Calculated properties

crystal	symmetry	system	method	remark	a_iso(²⁷Al) [MHz]	²⁷Al anisotropic hyperfine constant b (A∥ = a + 2b) [MHz]
wurtzite AlN	P63mc	C on N's site next to C on N's site, charge -1, spin 1/2, about Cs symmetry, nucleus: Al with 2 N at 1.89 Å and 2 C at 1.94 to 1.97 Å, 1.97 Å from the atom with the most spin	r2SCAN on HSE06 geometries	the isotropic part lacks core polarization	-45.7	12.9
α-alumina	-	C(O)–Ca(Al) complex, charge -1, spin 1, about C1 symmetry, nucleus: Al with 5 O at 1.85 to 1.98 Å and 1 C at 2.08 Å, 2.08 Å from the atom with the most spin	DD-PBE0 on HSE06 geometries	the isotropic part lacks core polarization	37.2	6.16